Q: What does ωB97M-V/C-PCM//B3LYP-D4 with no outer waters give for [Mn(HO₂)₂(H₂O)₄]⁺(aq) + HO₂⁻(aq) ⇌ [Mn(HO₂)₂(H₂O₂)(OH)(H₂O)₂](aq) + H₂O (ligand, in any protonation state: peroxide) (remark: the same calculation in ωB97M-V/SMD missed its lab check)?
A: The log10 of the association constant at 25 °C is 19.8.

Q: What does harmonic transition-state theory on rev-vdW-DF2 give for the reaction C2H2* + O* → CHC* + OH* on Cu(111) (remark: this method missed its lab check on barriers)?
A: The log10 of the forward rate constant in s⁻¹ at 200 °C, per site at unit coverages is 2.8, the log10 of the forward rate constant in s⁻¹ at 300 °C, per site at unit coverages is 4.7, the log10 of the forward rate constant in s⁻¹ at 400 °C, per site at unit coverages is 6.1 and the log10 k_b (s⁻¹ per site, unit coverages) at 300 °C is 4.4.

Q: What does CCSD(T)//ωB97X-D3(BJ) give for the gas-phase dissociative ionization e⁻ + SiMe(OH)2 → Si(OH)2⁺ + CH3 + 2 e⁻ (remark: not checked against measurements)?
A: The thermochemical threshold at 0 K is 10.81 eV.

Task: estimate the r²SCAN+rVV10 result for the band of the antisymmetric Mo-O stretch of O bonded to Mo (one mode per cell) at the reacting site after the step Ge-H* + MoO2Cl2 → Ge-MoO2Cl* + HCl on (2×1)-reconstructed Ge(100) surface with each dimer atom capped by a single H (1.3 nm² supercell) (remark: the product may have lower forms).
Answer: average interatomic distance in the bonds that stretch 1.690 angstrom and interatomic force constant along the bond axis, from the Cartesian Hessian 48.0 eV/Å²

Q: What does rev-vdW-DF2 give for gaseous InC9H19O2, the monomer of In2(C5H9O2)2(Et)4 (C5H9O2 has SMILES [O-]CC1CCCO1) (from the crystal with space group P21/c, 4 formula units per primitive cell, hypothetical packing copied from the Al analogue)?
A: The total dipole moment is 3.95 D.

Task: estimate the transition-state theory on rev-vdW-DF2//r²SCAN+rVV10 result for tetrakis(dimethylamido)hafnium adsorbed on a full inhibitor layer of trimethoxy(propyl)silane (bound by Si(nPr)(OMe)3 → SiC5H13O2* + CH2O* + ½ H2; 2.0 per nm²), less one molecule per cell, on clean Mo(110) (1.54 nm² supercell, gas pressure 10 Pa) (remark: not checked against measurements; with estimated vibrations).
Answer: log10 of the equilibrium fractional coverage by the intact molecule at 250 °C, ignoring reactions -12.3

Q: What does LAK on r²SCAN geometries give for an O atom (bonded to 3 In and 1 Zn; 3.03 Å from the defect) at an O vacancy holding one H (charge +1; as H on metal; the missing O was bonded to 1 In, 1 Ga and 2 Zn; nearest metals Zn at 1.9 Å, Zn at 2.0 Å, Ga at 2.9 Å, Ga at 3.0 Å and In at 3.7 Å) in amorphous In-Ga-Zn oxide (In:Ga:Zn = 4:2:3) (remark: such values missed their lab check; a learned potential made the glass; includes a lasting rearrangement of the glass)?
A: The ¹⁷O quadrupolar coupling constant C_Q is 2.51 MHz.

Q: What does PBEsol + harmonic transition-state theory on rescaled r²SCAN geometries and vibrations give for O migration by the interstitial mechanism in Ni2Si (space group Pnma) (in the fastest direction, along [010], under 1 bar of O2, as if the solution stayed dilute and no compound formed) (remark: not checked against measurements)?
A: The common logarithm of the permeability coefficient in atoms per metre per second at 100 °C is 2.5, the common logarithm of the permeability coefficient in atoms per metre per second at 400 °C is 9.1 and the common logarithm of the permeability coefficient in atoms per metre per second at 800 °C is 12.2.